| formula | symmetry | case | method | remark | result | expt. |
|---|---|---|---|---|---|---|
| CuSnO2 | P4mm | Al at the Cu position (AlCu), site fraction 1/8 | PBE+D3(BJ) | - | lattice parameter a 3.832 Å; c 4.245 Å; avg. dopant–NN distance (4 neighbors) 1.837 Å; relative change in mean atomic volume 3.473 % | - |
| Al6GaAs7 | Cm | - | GGA-PBE | - | lattice parameter a 7.025 Å; lattice parameter b 4.056 Å; c 23.29 Å | - |
| VMoS4 | P-6m2 | As at the S position (As_S) (next to 3 V), 6.25% As-doped | PBE+D3(BJ) | - | lattice parameter a 3.147 Å; c 11.78 Å; avg. dopant–NN distance (3 neighbors) 2.502 Å; relative change in mean atomic volume -0.108 % | - |
| chalcopyrite copper gallium diselenide | I-42d | - | r²SCAN | - | lattice parameter a 5.610 Å; c 11.10 Å | a = 5.604, c = 11.089 Å (chalcopyrite) |
| TiHfSi2O8 | P1 | - | GGA-PBE | doubtful | lattice parameter a 5.303 Å | - |
| In2AlSb3 | I-4m2 | - | GGA-PBE | - | lattice parameter a 4.604 Å; c 19.43 Å | - |
| zirconium nitride | P6_3/mmc | - | LDA | - | lattice parameter a 3.133 Å; c 5.388 Å; volumetric mass density 7.628 g/cm3; ⟨dNN⟩ 2.256 Å; closest atom–atom distance 2.256 Å | ZrN (B1, Fm-3m): density = 7.3 g/cm³ (X-ray) |
| Zn2MgTe3 | Imm2 | - | r²SCAN | - | lattice parameter a 4.393 Å; lattice parameter b 13.22 Å; c 6.252 Å | - |
| GeSi2N4 | R3m | O at the N position (ON) (site 1 of 4), site fraction 1/16 | GGA-PBEsol | - | lattice parameter a 5.594 Å; c 13.84 Å; avg. dopant–NN distance (4 neighbors) 2.003 Å; relative change in mean atomic volume 1.089 % | - |
| PtSSe | P2/m | - | PBE+D3(BJ) | - | lattice parameter a 4.804 Å; lattice parameter b 3.662 Å; c 6.361 Å; cell angle beta (conventional cell) 90.71 degrees | - |
| Al2In4As5Sb | Cm | - | r²SCAN | - | lattice parameter a 14.13 Å; lattice parameter b 4.277 Å; c 12.09 Å | - |
| zinc blende indium bismuthide | - | Hg at the In position (HgIn), site fraction 1/16 | GGA-PBEsol | - | lattice parameter a 6.693 Å; avg. dopant–NN distance (4 neighbors) 2.861 Å; relative change in mean atomic volume -0.385 % | - |
| VTa2C3 | I4/mmm | - | GGA-PBE | - | lattice parameter a 3.108 Å; c 13.23 Å; volumetric mass density 11.66 g/cm3; ⟨dNN⟩ 2.152 Å; closest atom–atom distance 2.123 Å | - |
| VWS4 | Pmmn | - | rev-vdW-DF2 | - | lattice parameter a 3.166 Å; lattice parameter b 12.05 Å; c 5.496 Å; volumetric mass density 5.747 g/cm3; ⟨dNN⟩ 2.366 Å; average layer spacing d_avg 6.027 Å | - |
| Ga4Nb3Ta3 | Amm2 | Sn at the Ga position (SnGa) (site 1 of 3), 12.5% Sn-doped | GGA-PBE | - | lattice parameter a 3.554 Å; lattice parameter b 9.857 Å; c 9.849 Å; avg. dopant–NN distance (9 neighbors) 2.778 Å; relative change in mean atomic volume 2.339 % | - |
| Y3Si2I | P-3m1 | Sb at the Si position (SbSi), site fraction 1/8 | GGA-PBEsol | - | lattice parameter a 4.184 Å; c 10.57 Å; avg. dopant–NN distance (6 neighbors) 2.974 Å; relative change in mean atomic volume 1.946 % | - |
| Ga2AlAs3 | Pm | - | GGA-PBE | - | lattice parameter a 7.048 Å; lattice parameter b 4.074 Å; c 9.968 Å | - |
| GeSi5N8 | Pm | O at the N position (ON) (site 5 of 8), site fraction 1/16 | GGA-PBEsol | - | lattice parameter a 7.700 Å; lattice parameter b 2.951 Å; c 7.733 Å; avg. dopant–NN distance (3 neighbors) 1.835 Å; relative change in mean atomic volume 1.128 % | - |
| Rb2S | Pnma | - | GGA-PBEsol | - | lattice parameter a 8.208 Å; lattice parameter b 5.043 Å; c 9.856 Å; volumetric mass density 3.305 g/cm3; ⟨dNN⟩ 3.252 Å; closest atom–atom distance 3.212 Å | Rb2S (cubic, Fm-3m): density = 2.91 g/cm³ (298 K) |
| Sn3H | - | sheet | GGA-PBE | - | lattice parameter a 4.709 Å; lattice parameter b 6.660 Å; thickness t measured between outermost atomic centres 14.49 Å | - |
| tin monoxide | Pmn2_1 | - | PBE+D3(BJ) | - | lattice parameter a 3.347 Å; lattice parameter b 5.716 Å; c 3.882 Å | - |
| titanium monosilicide | Cmmm | - | LDA | - | lattice parameter a 3.587 Å; lattice parameter b 4.087 Å; c 3.766 Å; volumetric mass density 4.569 g/cm3; ⟨dNN⟩ 2.600 Å; closest atom–atom distance 2.600 Å | TiSi (FeB type, Pnma): density = 4.34 g/cm³ |
| CdCaAsCl | P-6m2 | - | GGA-PBE | - | lattice parameter a 4.720 Å; c 6.095 Å; volumetric mass density 3.711 g/cm3; ⟨dNN⟩ 2.725 Å; average distance from As to its 5 nearest neighbors 2.854 Å | - |
| LiNa3S4 | P3m1 | N at the S position (NS) (site 4 of 8), 4.17% N-doped | GGA-PBEsol | - | lattice parameter a 4.327 Å; c 19.82 Å; mean separation between the doped site and its nearest neighbour (NN) 1.684 Å; relative change in mean atomic volume -1.440 % | - |